Simulation summary

At the r²SCAN level, VMoAl intermetallic in P3m1, No. 156 shows a formation energy from the elements of -0.26 eV atom⁻¹.
According to r²SCAN, tantalum manganese germanide (TaMnGe) in Pnma, No. 62 has a 5d orbital population per Ta atom (occupied states) of 4.2, a centroid of the occupied Ta 5d PDOS (E_F = 0) of -2.80 eV, a 3d orbital population per Mn atom (occupied states) of 5.9, a centroid of the occupied Mn 3d PDOS (E_F = 0) of -2.31 eV, a 4s orbital population per Ge atom (occupied states) of 1.3 and a centroid of the occupied Ge 4s PDOS (E_F = 0) of -10.17 eV.
At the r²SCAN level, Sr4Ca3Mg intermetallic in P4/mmm, No. 123 shows a ⟨q_Bader⟩(Sr) of 0.92 e, a ⟨q_Bader⟩(Ca) of -0.72 e and a ⟨q_Bader⟩(Mg) of -1.55 e.
According to r²SCAN, BaPa2F11 in Ibam has a magnitude of the spin contribution to the protactinium magnetic moment in the presence of SOC of 0.34 μ_B and a net spin moment μ_S from a spin-orbit calculation of 0.85 μB per formula unit.
At the r²SCAN level, Nb4Rh5In in P4/mmm shows a reflectivity for light of wavelength 450 nm of 58 %, a reflectivity for light of wavelength 550 nm of 62 %, a reflectivity for light of wavelength 633 nm of 62 % and a reflectivity for light of wavelength 650 nm of 61 %.
According to r²SCAN, SrAu3Al2 intermetallic in Cmcm, No. 63 has a free-carrier plasma energy without interband screening of 3.98 eV, a minimum Drude plasma frequency over polarization directions of 3.54 eV, a lowest-energy plasmon of 10.58 eV, a plasmonic FOM (−Re ε/Im ε) at 633 nm of 0.18, a fraction of incident sunlight absorbed by an opaque specimen of 39 % and a luminous transmittance T_lum for a 10 nm thin film of 29 %.
At the r2SCAN+rVV10 level, barium platinum antimonide (Ba2Pt2Sb) in C2/c, No. 15 shows an optical dielectric constant (real part, 633 nm) of 3.3 and an imaginary dielectric function ε_2(633 nm) of 17.
According to r²SCAN, Sr3MgIr8 intermetallic in R3m, No. 160 has a resistivity × MFP, worst axis of 22.8 ×10⁻¹⁶ Ω m².
According to r²SCAN, Zr2TiRh5 intermetallic in Pbam, No. 55 has a color coordinate L* of 77, an a* (CIELAB colour) of 0.00, a CIE 1976 b* coordinate of 2 and a C* of 2.
According to r2SCAN+rVV10, rubidium cerium scandium sulfide (Rb2CeScS4) in P2/m, No. 10 has a μ_Ce of 0.98 μ_B.
According to r2SCAN+rVV10, C2H10As2N2O4 in C2/c, No. 15 has a Bader volume averaged over C sites of 7.9 Å^3, a Bader volume averaged over H sites of 4.1 Å^3, a Bader volume averaged over As sites of 20.2 Å^3, a Bader volume averaged over O sites of 16.3 Å^3 and a Bader volume averaged over N sites of 13.5 Å^3.
According to r2SCAN+rVV10, ordered Zr0.5Ti0.5Te2 in C2/m, No. 12 has a Ti quadrupolar coupling constant C_Q (absolute value) of 14.5 MHz and a highest-frequency Ti NQR line of 3.10 MHz.